Calculated properties

formula  symmetry  case  method  remark  result
adsorbed F on the stepped (211) face of Ir  -  1.4 F atoms/nm², most stable site  RPBE on rescaled rev-vdW-DF2 geometries  the same calculation in rev-vdW-DF2 missed its lab check on pure metals  E_ads(F) with μ_F = E(HF, g) − ½ E(H2, g), negative if exothermic -0.18 eV
low-density amorphous InGaZnO4 (5.53 g/cm³)  -  O vacancy holding one H (charge 0; as H on metal; the missing O was bonded to 4 In; nearest metals In at 2.2 Å, In at 2.3 Å, In at 2.6 Å, In at 2.7 Å and Ga at 3.6 Å)  HSE06 on r2SCAN geometries  not checked against measurements; a learned potential made the glass; this form is never the stable one in HSE06  rms width of the whole ESR spectrum from In, Ga and H hyperfine coupling 684.9 mT; overall ESR hyperfine broadening from In, Ga and H nuclei (standard deviation σ, single dominant nucleus excluded) 36.2 mT; spin participation number divided by the number of atoms in the cell (N ≈ 170) 0.022
InAs (space group F-43m) doped with Hg to 1.1×10²¹ cm⁻³ (6.25% substitution of In)  -  periodic array of neutral dopants, at the undoped r2SCAN+rVV10 lattice, no spin-orbit coupling  DFT (r2SCAN)  not checked against measurements  rms hole–defect scattering matrix element of the dopant multiplied by supercell volume Ω, for q = 0.73 Å⁻¹ at 0.26 eV from the valence band maximum 99 eV Å³
cubic yttrium sesquioxide  -  nearest-neighbor Al_Y–Hf_Y pair, charge 0, spin 1/2, on the Y site with 6 O at a mean 2.28 Å and the Y site with 6 O at a mean 2.28 Å, about C1 symmetry, nucleus: Y with 6 O at 2.24 to 2.52 Å, with the most spin  PBEsol on HSE06 geometries  hardly checked against measurements for such a metal; the orbital term is left out, and may be large; the isotropic part lacks core polarization  ⁸⁹Y Fermi contact coupling a_iso -66.4 MHz; anisotropic ⁸⁹Y hyperfine parameter b (A∥ = a + 2b) -1.92 MHz
Be and Ge co-doped wurtzite GaN (12.5% and 12.5% of cation sites, respectively)  -  stress-free, one quasi-random Ga36Be6Ge6N48 cell  DFT (PBEsol)  not checked against measurements  thickness-mode electromechanical coupling coefficient kt² 1.0 %
beta-gallium sesquioxide  -  nearest-neighbor Al_Ga–Zr_Ga pair, charge +1, on the Ga site with 6 O at 1.94 to 2.07 Å, atom: O with 1 Ga at 1.87 Å, 1 Al at 1.91 Å and 1 Zr at 2.02 Å, 1.9 Å from the defect  HSE06 ΔSCF on r2SCAN geometries  such values missed their lab check  O 1s binding energy shift with respect to the corresponding site in the pristine bulk 0.68 eV; O 1s core-level shift with respect to the site-averaged pristine bulk value 0.45 eV
TiN/Al0.67Sc0.33N/TiN stack in short circuit ((0001)-oriented wurtzite film, Ti-terminated (111) electrodes)  -  8 cation planes thick, ordered alloy with zigzag chains of the rarer cation, rock-salt TiN strained to fit the film, abrupt single-domain model, with Ru in place of the metal of the electrode's first plane at its top interface, polarized toward the top interface  LDA on r2SCAN+rVV10 geometries  not checked against measurements; the electrode is strained by up to 5.6%  shift in the top-interface electron SBH from the unmodified interface's -0.02 eV
an As vacancy near the interface of Al2O3 on In-terminated InAs(001)  -  8.2 Å into the InAs from interface 2, the lower cation-terminated (001) face of InAs against Al2O3, at a site bonded to 4 In  hybrid DFT (HSE06)  one site in one model; one charge is only metastable; includes a wider rearrangement of the stack; a charge may be bound only by the small cell; this method missed its lab check; includes rebonding  ε_vert(-2→-3) − E_VBM(InAs) 1.50 eV; lattice relaxation energy following the vertical -2 → -3 transition 0.23 eV; ε_vert(-3→-2) − E_VBM(InAs) 0.77 eV; lattice relaxation energy following the vertical -3 → -2 transition 0.50 eV; offset ΔQ of the potential energy minima in the configuration coordinate diagram, -2/-3 18.8 amu^½ Å
the aqueous cleavage of the Ge-O bond of Ge(OH)F2-OSiH3 (a cluster model of SiGe's oxide) by H2O2 (keeping its O-O bond)  -  3 further explicit waters, etchant at 1 mol/L, associative path  B3LYP-D4/C-PCM  this method missed its lab check; another of the molecules may react from a side branch more easily  Gibbs energy change at 25 °C on going from the structure at the foot of the ωB97M-V barrier to the one at its top 36.6 kJ mol⁻¹
sublimation reaction 2 CdI2(s) → Cd2I4(g)  -  layered structure, space group P3m1, 10 formula units per primitive cell  rev-vdW-DF2  this method missed its lab check on differences between like compounds; this functional's sublimation energies depend on the pseudopotentials  electronic sublimation energy (no vibrational corrections) 201.7 kJ mol⁻¹; heat of sublimation at 298 K (approximated as static energy − 2RT) 196.7 kJ mol⁻¹
O vacancy in the near-interface region of amorphous HfO2 on a single WS2 layer  -  5.1 Å into the amorphous HfO2 from interface 2, at a site bonded to 3 Hf, Fermi level at the VBM of monolayer WS2, against O2 molecules  HISS  one site in one model; the defect moves or rebonds away from this site; not converged with the cell's size; a lower structure may be missing; not checked against measurements  E_f (q = +2) -0.98 eV
reaction HCl + Ga(OH)2(NHGaCl2(H2O))(H2O) → Ga(OH)2(NH2)(H2O) + GaCl3(H2O) in water  -  undissociated molecules at 1 mol/L in pure water, no explicit solvent  DLPNO-CCSD(T)/CBS//B3LYP-D4 plus ωB97M-V/SMD solvation  checked against only a few measurements  reaction Gibbs energy Δ_rG at 25 °C -59.8 kJ mol⁻¹
ZnF2 surface with (110) orientation  -  ligand transfer F* + GaCl3 → Cl* + GaFCl2, which hands Cl to a top Zn atom (originally bonded to 5 F), 1.65 nm² cell  r2SCAN+rVV10  not checked against measurements  adsorption energy E_ads prior to reaction, with negative values for exothermic adsorption -2.16 eV; reaction energy from the separated reactants to the separated products 0.10 eV
cubic Mo3Si (trimolybdenum silicide)  Pm-3n  platinum diffusion via vacancies, on Mo's site, paired with a vacancy of Mo  RPBE on r2SCAN geometries  not checked against measurements; an upper bound; activation energies built on it missed their lab check  migration energy along [010] 2.81 eV; upper bound on the barrier to 3D long-range migration, E_m 3.01 eV; highest saddle-point energy for solute jumps, relative to the most stable solute–vacancy pair 1.63 eV
Ge vacancy near the SiO2 interface with fully relaxed (001)-oriented Si0.25Ge0.75  -  3.3 Å into the Si0.25Ge0.75 from interface 2, at a site bonded to 3 Ge + 1 Si, Fermi level at the VBM of Si0.25Ge0.75, against Ge  hybrid DFT (HSE06)  one site in one model; not checked against measurements  E_f (q = +1) 3.60 eV; E_f (q = -3) 5.25 eV
reaction TiCpCl3* + SiCl3* → TiCpCl2* + SiCl4* on Si-terminated C49-TiSi2(021) (axes a < c < b)  -  -  rev-vdW-DF2  this method puts whole depositions too far uphill; an adsorbed state has a lower form, perhaps behind a barrier; the surface itself rearranges  Δ_rE for separately adsorbed species -0.73 eV
F/AlN(0001) at θ = 0.75 F per surface Al  -  surface F atom (bonded to Al; level with the adsorbate-free surface's top heavy atom; one of 5 alike) beside intact adsorbed AlCl3, coverage 1.00 per nm²  r2SCAN ΔSCF on r2SCAN+rVV10 geometries  its lab check passed, but had no case like this; the slab has an unscreened polarization field; partly dissociated, with a bond stretched by over 18%; the slab's own field lowers the top's lines by roughly 0.55 eV against the substrate's; at best metastable, as a reacted form is lower; a bond of the surface opens  F 1s core-level binding energy (CLBE, from the surface's pre-adsorption vacuum level, aligned to one measured peak) 690.18 eV
zinc-blende GaSb  F-43m  interstitial Li  hybrid DFT (HSE06)  a lower state may be missing; this method missed its lab check  highest stable charge state 1 e; lowest stable charge state 0.00 e
the gas-phase oxidative addition Rh(CH2CHCH2)(CO) + H2S → RhH(CH2CHCH2)(SH)(CO)  -  -  r2SCAN-D4//ωB97X-D3(BJ)  the same calculation in ωB97M-V missed its lab check on transition metals' reaction enthalpies  enthalpy of reaction at 298 K -116.4 kJ mol⁻¹
gallium zinc oxide (amorphous, 2 Ga per 1 Zn)  -  O atom (bonded to 2 Ga and 1 Zn; 2.81 Å from the defect) at an O vacancy (charge +2; the missing O was bonded to 3 Ga; nearest metals Ga at 2.3 Å, Ga at 2.4 Å, Ga at 2.7 Å, Zn at 2.9 Å and Ga at 3.1 Å)  LAK on r2SCAN geometries  such values missed their lab check; a learned potential made the glass; includes a lasting rearrangement of the glass; the sign means little, as η is near 1  NQCC C_Q for ¹⁷O -3.20 MHz
bare tetragonal SrTiO3(001), SrO-ended  -  ordered monolayer of the amine C6H7N (R-NH2 → RNH2*, R = phenyl)  rev-vdW-DF2  not checked against measurements; a small difference, which magnifies errors; at one density or more, protons moved, so the layer isn't quite the equation's product  reaction energy per additional molecule as coverage goes from 2.20 to 3.30 nm⁻² (negative if favourable) -0.9 eV; reaction energy per additional molecule as coverage goes from 3.30 to 4.95 nm⁻² (negative if favourable) -0.8 eV
CH3F* → CH3* + F* on the Al-terminated NiAl(100) surface  -  -  rev-vdW-DF2  a structure isn't fully relaxed; the program warned about an electronic state  C–F distance in the transition state, breaking bond 1.82 Å; magnitude of the imaginary frequency at the transition state in the rigid-slab approximation 392 cm-1; net Bader charge of the adsorbate at the transition state -0.49 e; ΔZPE‡ (forward) -0.10 eV
transition state of the gas-phase abstraction Ta((CH3)3CN)(N(CH3)2)3 + CH3 → Ta(CH3C(CH2)(CH3)N)(N(CH3)2)3 + CH4  -  doublet path  ωB97X-D3(BJ)  -  unsigned imaginary frequency ν_i 1842 cm-1; Hirshfeld fragment charge (first reactant) 0.03 e; net spin population on the first reactant fragment 0.52
indium gallium oxide (amorphous, 1 In per 5 Ga)  -  Ga atom (bonded to 4 O; to 5 O without the defect; 2.27 Å from the defect) at an O vacancy (charge +2; the missing O was bonded to 4 Ga; nearest metals Ga at 2.1 Å, Ga at 2.3 Å, Ga at 2.4 Å, Ga at 2.7 Å and Ga at 3.1 Å)  DFT (r2SCAN)  such values missed their lab check; a learned potential made the glass; includes a lasting rearrangement of the glass  ⁷¹Ga QCC (C_Q) -16.7 MHz; asymmetry parameter η of the electric field gradient tensor 0.30
cubic Al3Li  Pm-3m  nearest-neighbor C_i–V_Li pair  DFT (r2SCAN)  not checked against measurements; may not be converged with the cell's size; probably only metastable against splitting into two defects  defect formation energy relative to the lowest-energy C site at the Al-rich limit where a native defect becomes spontaneous 0.66 eV; defect formation energy relative to the lowest-energy C site at the Li-rich limit where a native defect becomes spontaneous 1.03 eV; relative formation energy of C (most stable site = 0) at chemical potentials midway between the two limits 0.85 eV
a-InGaZnO (In:Ga:Zn = 1:2:1)  -  Ga atom (bonded to 4 O at 1.82 to 1.89 Å), defect-free, quenched sample 5  r2SCAN with semicore states  such values missed their lab check; a learned potential made the glass  ⁷¹Ga QCC (C_Q) 21.3 MHz
gas-phase protolysis Ni(dmap)2 + N2H4 → Ni(NH2NH)(dmap) + Hdmap  -  Hdmap: 1-dimethylamino-2-propanol, dmap: 1-dimethylamino-2-propoxide  PBE0-D3(BJ)//ωB97X-D3(BJ)  the same calculation in ωB97M-V missed its lab check on activation energies; the saddle lies below the separated products; spin-contaminated; part of the path wasn't followed, so the barrier may be higher  singlet TS enthalpy relative to isolated reactants (T = 298 K) 53.6 kJ mol⁻¹
supported cluster of 5 manganese atoms on bare β-Mo2N(001)  -  unreacted with the surface  RPBE  the same calculation in r2SCAN+rVV10 missed its lab check; rests on an intact structure that is metastable against reacting with the surface  relative energy of the upright or heaped isomer with respect to the flat-lying isomer 0.45 eV
tetragonal Nb4N3  I4/mmm  Ca_Nb defect, the lowest of the inequivalent sites, rich limits set by the pure elements or spontaneous vacancies, ignoring other compounds  optB86b-vdW on r2SCAN geometries  not checked against measurements  solution energy of Ca under Nb-rich conditions, relative to bulk Ca 0.31 eV; solution energy of Ca under N-rich conditions, relative to bulk Ca -1.70 eV
α-quartz SiO2  P3221  C on O's site next to interstitial K, charge -1, atom: Si with 3 O at 1.64 to 1.68 Å and 1 C at 1.75 Å, part of the defect  HSE06 ΔSCF on r2SCAN geometries  such values missed their lab check; the frozen core may make Si's shifts 10 to 20% too large  Si 2p binding energy shift with respect to the pristine bulk -1.99 eV
interstitial fluorine near the interface between Si4O5N2 and Si(001)  -  0.6 Å into the amorphous Si4O5N2 from interface 2, bonded to 1 Si at charge +1, bonded to 1 Si at charge -1, Fermi level at the VBM of Si, against F2 molecules  DFT (r2SCAN)  one site in one model; includes a wider rearrangement of the stack; not checked against measurements  E_f (q = +1) -4.00 eV
bare monoclinic ZrO2(001)  -  ordered monolayer of the phosphonic acid C4H11O3P (R-PO(OH)2 → RPO3H* + H*, R = butyl, H* on a surface anion)  optB88-vdW on rev-vdW-DF2 geometries  not checked against measurements; the surface may rebuild to a lower form; a small difference, which magnifies errors; at one density or more, protons moved, so the layer isn't quite the equation's product; at one density or more, includes a rearrangement of the surface  reaction energy per additional molecule as coverage goes from 2.48 to 3.73 nm⁻² (negative if favourable) -3.1 eV